First-principles data

DFT (PBEsol) run on TiTaRu2 in P4/mmm, (110) surface, 8.7 Å film finished: surface formation energy = 2.55 J/m2
PET-OMat-S+D3(BJ) (machine-learned potential) run on tetragonal AlGa4As5 in I-4 finished: bulk elastic modulus = 68 GPa
RPBE run on trigonal HgCdSTe in P3m1, (11-20) surface, 8.7 Å film finished: electron affinity (EA) = 3.78 eV
r2SCAN+rVV10 run on TiAl in P4/nmm, (100) surface, 9.8 Å film (remark: doubtful: it includes the strain energy of another functional's geometry) finished: surface formation energy = 1.98 J/m2
DFT (LDA) run on trigonal B6N3AsP2 in P31m finished: a-axis lattice constant = 4.999 angstrom, lattice constant c = 4.873 angstrom, density ρ = 3.838 g/cc, mean nearest-neighbour distance = 1.686 angstrom, shortest interatomic distance = 1.573 angstrom
DFT (PBEsol) run on orthorhombic MoNb in Cmmm, (100) surface, 6.4 Å film finished: mean nearest-neighbour distance = 2.627 angstrom, film thickness measured between the outermost atomic centers = 4.721 angstrom, shortest interatomic distance = 2.605 angstrom
RPBE run on rhombohedral Bi2Se3 in R-3m, sheet, 3 layers finished: IP = 5.38 eV
DFT (PBE) run on trigonal GaIn2N3 in P3m1, neutral Ga_i center, 36-atom cell, from the pure elements finished: E_f = 3.61 eV
DFT (r2SCAN) run on tetragonal GaIn3Te4 in I-42m, Ge_Ga center, 1 in 4 finished: a-axis lattice constant = 8.556 angstrom, lattice constant c = 7.034 angstrom, average distance from the dopant site to its 4 nearest neighbors = 2.737 angstrom, relative variation of the volume per atom = -0.058 %
DFT (PBEsol) run on orthorhombic GeZrO4 in Cmmm, (010) surface, 6.7 Å film finished: electron affinity (EA) = 5.68 eV
PBE0@PBE run on orthorhombic Bi2Li2Se3S in Imm2, (100) surface, 5.6 Å film finished: calculated electronic band gap = 2.22 eV
DFT (PBE) run on monoclinic ZrHfGe2Si2N8 in Pm (remark: doubtful: the cell and its end members may not have kept one structure) finished: alloy formation enthalpy from the Pm parent compounds HfGe3Si2N8 and HfZr3Si2N8 = 11.12 meV atom⁻¹